First-principles data

| Formula | Space group | Theory | Result |
|---|---|---|---|
| Sr2CaZn | P4/mmm | DFT-r2SCAN | EFG V_zz (Sr) -0.09 ×10²¹ V/m²; Sr-site field-gradient asymmetry parameter 0.00; abs(C_Q) for Sr 0.664 MHz; Sr NQR frequency ν_NQR (highest line) 0.111 MHz; EFG V_zz (Ca) -0.15 ×10²¹ V/m²; Ca-site field-gradient asymmetry parameter 0.00 |
| Na6(SO4)2IF | No. 225 | DFT-r2SCAN | EFG V_zz (O) 13.9 ×10²¹ V/m²; O-site field-gradient asymmetry parameter 0.00; abs(C_Q) for O 8.62 MHz; O NQR frequency ν_NQR (highest line) 2.59 MHz; EFG V_zz (F) 0.00 ×10²¹ V/m² |
| CrFe2 | No. 164 | DFT-r2SCAN | EFG V_zz (Cr) -0.30 ×10²¹ V/m²; Cr-site field-gradient asymmetry parameter 0.00; abs(C_Q) for Cr 1.10 MHz; Cr NQR frequency ν_NQR (highest line) 0.548 MHz; EFG V_zz (Fe) -1.22 ×10²¹ V/m²; Fe-site field-gradient asymmetry parameter 0.00 |
| Ca2Zn6Sn3 | No. 189 | DFT-r2SCAN | EFG V_zz (Ca) -0.24 ×10²¹ V/m²; Ca-site field-gradient asymmetry parameter 0.00; abs(C_Q) for Ca 0.237 MHz; Ca NQR frequency ν_NQR (highest line) 0.051 MHz; EFG V_zz (Sn) -6.02 ×10²¹ V/m²; Sn-site field-gradient asymmetry parameter 0.75 |
| Ba2CuTeO6 | No. 12 | DFT-r2SCAN | EFG V_zz (Cu) -16.9 ×10²¹ V/m²; Cu-site field-gradient asymmetry parameter 0.02; abs(C_Q) for Cu 90.0 MHz; Cu NQR frequency ν_NQR (highest line) 45.0 MHz |
| Tl3Bi2TiTe6 | No. 12 | r²SCAN+rVV10 | EFG V_zz (Bi) 1.97 ×10²¹ V/m²; Bi-site field-gradient asymmetry parameter 0.50; abs(C_Q) for Bi 20.1 MHz; Bi NQR frequency ν_NQR (highest line) 3.28 MHz; EFG V_zz (Ti) 6.00 ×10²¹ V/m²; Ti-site field-gradient asymmetry parameter 0.45 |
| AuCrTe2 | No. 166 | r²SCAN+rVV10 | EFG V_zz (Cr) 1.55 ×10²¹ V/m²; Cr-site field-gradient asymmetry parameter 0.00; abs(C_Q) for Cr 5.61 MHz; Cr NQR frequency ν_NQR (highest line) 2.80 MHz; EFG V_zz (Te) 16.5 ×10²¹ V/m²; Te-site field-gradient asymmetry parameter 0.00 |
| Bi6WO12 | No. 148 | DFT-r2SCAN | EFG V_zz (Bi) -31.2 ×10²¹ V/m²; Bi-site field-gradient asymmetry parameter 0.68; abs(C_Q) for Bi 319 MHz; Bi NQR frequency ν_NQR (highest line) 51.1 MHz; EFG V_zz (W) 0.88 ×10²¹ V/m²; W-site field-gradient asymmetry parameter 0.00 |
| EuBeH4 | Pnma | DFT-r2SCAN | EFG V_zz (Eu) -3.93 ×10²¹ V/m²; Eu-site field-gradient asymmetry parameter 0.60; abs(C_Q) for Eu 85.8 MHz; Eu NQR frequency ν_NQR (highest line) 24.3 MHz; EFG V_zz (Be) -0.15 ×10²¹ V/m²; Be-site field-gradient asymmetry parameter 0.27 |
| KCe2Se3 | P63/mmc | r²SCAN+rVV10 | EFG V_zz (K) -1.44 ×10²¹ V/m²; K-site field-gradient asymmetry parameter 0.00; abs(C_Q) for K 2.10 MHz; K NQR frequency ν_NQR (highest line) 1.05 MHz |
| Ca2Pt2Sn | C2/c | DFT-r2SCAN | EFG V_zz (Ca) 2.51 ×10²¹ V/m²; Ca-site field-gradient asymmetry parameter 0.93; abs(C_Q) for Ca 2.48 MHz; Ca NQR frequency ν_NQR (highest line) 0.481 MHz; EFG V_zz (Sn) -5.38 ×10²¹ V/m²; Sn-site field-gradient asymmetry parameter 0.30 |
| SrZnIrO5 | No. 15 | DFT-r2SCAN | EFG V_zz (Sr) 10.9 ×10²¹ V/m²; Sr-site field-gradient asymmetry parameter 0.46; abs(C_Q) for Sr 80.1 MHz; Sr NQR frequency ν_NQR (highest line) 13.1 MHz; EFG V_zz (Zn) 3.97 ×10²¹ V/m²; Zn-site field-gradient asymmetry parameter 0.17 |
| Cu3NbSe2S2 | Cmm2 | DFT-r2SCAN | EFG V_zz (S) -4.24 ×10²¹ V/m²; S-site field-gradient asymmetry parameter 0.08; abs(C_Q) for S 7.12 MHz; S NQR frequency ν_NQR (highest line) 3.57 MHz |
| CuScSn2Se5 | No. 36 | r²SCAN+rVV10 | EFG V_zz (Cu) -2.05 ×10²¹ V/m²; Cu-site field-gradient asymmetry parameter 0.58; abs(C_Q) for Cu 10.9 MHz; Cu NQR frequency ν_NQR (highest line) 5.74 MHz; EFG V_zz (Sc) 0.26 ×10²¹ V/m²; Sc-site field-gradient asymmetry parameter 0.58 |
| Ba2LaPt | P4/nmm | DFT-r2SCAN | EFG V_zz (La) 6.81 ×10²¹ V/m²; La-site field-gradient asymmetry parameter 0.00; abs(C_Q) for La 33.9 MHz; La NQR frequency ν_NQR (highest line) 7.27 MHz |
| Mg2Ir2P | No. 127 | DFT-r2SCAN | EFG V_zz (Mg) 2.19 ×10²¹ V/m²; Mg-site field-gradient asymmetry parameter 0.04; abs(C_Q) for Mg 10.5 MHz; Mg NQR frequency ν_NQR (highest line) 3.16 MHz; EFG V_zz (P) 5.34 ×10²¹ V/m²; P-site field-gradient asymmetry parameter 0.00 |
| NaTiO(AsO4) | P21/c | DFT-r2SCAN | EFG V_zz (Na) 1.24 ×10²¹ V/m²; Na-site field-gradient asymmetry parameter 0.42; abs(C_Q) for Na 3.13 MHz; Na NQR frequency ν_NQR (highest line) 1.61 MHz; EFG V_zz (Ti) -9.63 ×10²¹ V/m²; Ti-site field-gradient asymmetry parameter 0.18 |
| BaFe(PO4)2 | C2/m | r²SCAN+U | EFG V_zz (Ba) -13.8 ×10²¹ V/m²; Ba-site field-gradient asymmetry parameter 0.26; abs(C_Q) for Ba 78.8 MHz; Ba NQR frequency ν_NQR (highest line) 39.8 MHz; EFG V_zz (Fe) -3.09 ×10²¹ V/m²; Fe-site field-gradient asymmetry parameter 0.10 |
| Rb2Ra3Br8 | No. 12 | r²SCAN+rVV10 | EFG V_zz (Rb) 1.33 ×10²¹ V/m²; Rb-site field-gradient asymmetry parameter 0.49; abs(C_Q) for Rb 4.31 MHz; Rb NQR frequency ν_NQR (highest line) 2.24 MHz |
| CuGaOS | No. 14 | DFT-r2SCAN | EFG V_zz (Cu) 3.11 ×10²¹ V/m²; Cu-site field-gradient asymmetry parameter 0.69; abs(C_Q) for Cu 16.6 MHz; Cu NQR frequency ν_NQR (highest line) 8.91 MHz; EFG V_zz (Ga) 7.44 ×10²¹ V/m²; Ga-site field-gradient asymmetry parameter 0.61 |
| Zr4GaC2As | No. 187 | DFT-r2SCAN | EFG V_zz (Ga) -16.9 ×10²¹ V/m²; Ga-site field-gradient asymmetry parameter 0.00; abs(C_Q) for Ga 69.8 MHz; Ga NQR frequency ν_NQR (highest line) 34.9 MHz; EFG V_zz (C) 0.13 ×10²¹ V/m²; C-site field-gradient asymmetry parameter 0.00 |
| Mn2TaGe | No. 139 | DFT-r2SCAN | EFG V_zz (Mn) -1.36 ×10²¹ V/m²; Mn-site field-gradient asymmetry parameter 0.00; abs(C_Q) for Mn 10.9 MHz; Mn NQR frequency ν_NQR (highest line) 3.27 MHz; EFG V_zz (Ta) -16.1 ×10²¹ V/m²; Ta-site field-gradient asymmetry parameter 0.00 |
| MgCoH3 | No. 221 | DFT-r2SCAN | EFG V_zz (Mg) 0.00 ×10²¹ V/m²; EFG V_zz (Co) 0.00 ×10²¹ V/m²; EFG V_zz (H) 1.18 ×10²¹ V/m²; H-site field-gradient asymmetry parameter 0.00; abs(C_Q) for H 0.082 MHz; H NQR frequency ν_NQR (highest line) 0.061 MHz |
| Ca3NiPd6Pt2 | R-3m | DFT-r2SCAN | EFG V_zz (Pd) -7.07 ×10²¹ V/m²; Pd-site field-gradient asymmetry parameter 0.54; abs(C_Q) for Pd 113 MHz; Pd NQR frequency ν_NQR (highest line) 32.2 MHz |
| Y2NiPd3Ga4 | No. 115 | DFT-r2SCAN | EFG V_zz (Y) 3.54 ×10²¹ V/m²; Y-site field-gradient asymmetry parameter 0.05; EFG V_zz (Ni) -1.17 ×10²¹ V/m²; Ni-site field-gradient asymmetry parameter 0.00; abs(C_Q) for Ni 4.60 MHz; Ni NQR frequency ν_NQR (highest line) 2.30 MHz |
| Mg(H2PO2)2·6H2O | No. 137 | r²SCAN+rVV10 | EFG V_zz (Mg) -0.33 ×10²¹ V/m²; Mg-site field-gradient asymmetry parameter 0.00; abs(C_Q) for Mg 1.60 MHz; Mg NQR frequency ν_NQR (highest line) 0.481 MHz; EFG V_zz (P) -1.71 ×10²¹ V/m²; P-site field-gradient asymmetry parameter 0.56 |
| Ra3CaF8 | No. 139 | DFT-r2SCAN | EFG V_zz (Ca) 0.04 ×10²¹ V/m²; Ca-site field-gradient asymmetry parameter 0.00; abs(C_Q) for Ca 0.040 MHz; Ca NQR frequency ν_NQR (highest line) 0.009 MHz; EFG V_zz (F) 1.53 ×10²¹ V/m²; F-site field-gradient asymmetry parameter 0.25 |
| Ni3MnSe6 | No. 146 | DFT-r2SCAN | EFG V_zz (Mn) 0.93 ×10²¹ V/m²; Mn-site field-gradient asymmetry parameter 0.38; abs(C_Q) for Mn 7.44 MHz; Mn NQR frequency ν_NQR (highest line) 2.17 MHz |
| C14H14F2N2NiO10S2 | No. 2 | r²SCAN+rVV10 | EFG V_zz (F) 27.2 ×10²¹ V/m²; F-site field-gradient asymmetry parameter 0.21 |
| SrCu2Zn4 | No. 139 | DFT-r2SCAN | EFG V_zz (Sr) -1.93 ×10²¹ V/m²; Sr-site field-gradient asymmetry parameter 0.00; abs(C_Q) for Sr 14.3 MHz; Sr NQR frequency ν_NQR (highest line) 2.38 MHz; EFG V_zz (Cu) -1.66 ×10²¹ V/m²; Cu-site field-gradient asymmetry parameter 0.00 |
| Na2NiPtO4 | No. 10 | r²SCAN+U | EFG V_zz (Ni) 4.82 ×10²¹ V/m²; Ni-site field-gradient asymmetry parameter 0.02; abs(C_Q) for Ni 18.9 MHz; Ni NQR frequency ν_NQR (highest line) 9.45 MHz |
| Zr2TiInC | No. 123 | DFT-r2SCAN | EFG V_zz (Zr) -20.7 ×10²¹ V/m²; Zr-site field-gradient asymmetry parameter 0.02; abs(C_Q) for Zr 88.2 MHz; Zr NQR frequency ν_NQR (highest line) 26.5 MHz; EFG V_zz (Ti) -12.7 ×10²¹ V/m²; Ti-site field-gradient asymmetry parameter 0.00 |